First-principles data

Sr₃Cu₂AgZn₃ [P-62c, hexagonal] / LDA (remark: doubtful: it includes the strain energy of another functional's geometry) / mixing enthalpy with respect to P-62m SrAgZn and P-62m SrCuZn 2.983 meV per atom